Formula & Space group & System & Theory & Result \\
\hline
γ'-molybdenum monocarbide & - & - & r²SCAN & density of states within about 0.2 eV of the Fermi level 0.331 states/eV per atom \\
AlBAsSb & No. 160 & (0001) biaxial strain, ε = +0.75% & r²SCAN & density of states within about 0.2 eV of the Fermi level 0.118 states/eV per atom; energy relative to the unstrained cell 0.758 meV/atom; mean in-plane stress, positive in tension 0.851 GPa \\